Calculated properties

PbSi5C3Ge3 [P3m1], at 16 GPa
functional: rev-vdW-DF2
remark: doubtful
density of states within about 0.4 eV of the Fermi energy: 0.257 states/eV per atom